Simulation summary

formula, space group, system, method, remark, E_surf [J/m²]
MoPt2-type VPt2, Immm, "(001) surface, 12.6 Å film", PBE, -, 2.19
cubic CaB6, Pm-3m, "(110) facet, 8.8 Å thick film", rSCAN, doubtful: it includes the strain energy of another functional's geometry, 3.14
hexagonal ZrSiC2, P6_3mc, "(11-20) facet, 6.6 Å thick film", PBE, doubtful: it includes the strain energy of another functional's geometry, 1.22
trigonal InAlAsSb, P3m1, "(11-20) facet, 8.7 Å thick film", PBEsol, -, 0.51
tetragonal GaPO4, I-4, "(100) facet, 9.9 Å thick film", SCAN, doubtful: it includes the strain energy of another functional's geometry, 1.03
rock-salt InN, Fm-3m, "(001) surface, 4.7 Å film", PBEsol, -, 0.92
monoclinic GaAl, C2/m, "(100) facet, 9.5 Å thick film", r2SCAN, doubtful: it includes the strain energy of another functional's geometry, 0.67
B2 ScAg, Pm-3m, "(110) surface, 14.4 Å film", r2SCAN+rVV10, doubtful: it includes the strain energy of another functional's geometry, 1.45
hexagonal Ge3C, P6_3mc, "(11-20) facet, 7.3 Å thick film", PBE, -, 0.54
Heusler FeCo2Ge, -, "(110) facet, 8.0 Å thick film", PBEsol, -, 1.89
trigonal Ga2PSb, P3m1, "(11-20) facet, 8.3 Å thick film", PW91, doubtful: it includes the strain energy of another functional's geometry, 0.36
orthorhombic PtNiGeSi, Pmn2_1, "(100) facet, 7.1 Å thick film", PBEsol, -, 1.70
HfMoCN, P3m1, "(11-20) surface, 7.5 Å film", r2SCAN, doubtful: it includes the strain energy of another functional's geometry, 2.74
trigonal CrFeSb2, P-3m1, "(10-10) facet, 3.4 Å thick film", PET-OMat-S (machine-learned potential), -, 0.92
orthorhombic Ti3CoPd2Ge3, Amm2, "(010) facet, 22.9 Å thick film", WC, doubtful: it includes the strain energy of another functional's geometry, 2.21
NbW2Mo2, Cm, "(010) surface, 4.5 Å film", r2SCAN, doubtful: it includes the strain energy of another functional's geometry, 3.03